DFT results

[PBEsol ΔSCF on r2SCAN+rVV10 geometries] bare RuAl(110), surface Ru atom (bonded to H, 6 Al and 4 Ru, and to S of the adsorbate; 0.2 Å above the adsorbate-free surface's top heavy atom) beside reacted EtSH (split into C2H5S (on Ru) and H (on Ru)), coverage 1.00 per nm² (remark: its lab check passed, but had no case like this; other products may be lower): XPS chemical shift of Ru 3d5/2 from the substrate component = 0.40 eV